1. wurtzite-phase ZnO(0001) with a bridging OH density of 5.6 nm⁻², etch step *Zn + *OH + HI(g) → *Zn-I + H2O(g) (HI turning OH into H2O), cell area 1.08 nm²: r2SCAN+rVV10 (remark: the polar slab has an unscreened field) r(Zn–I) (newly formed bond, product) 2.78 Å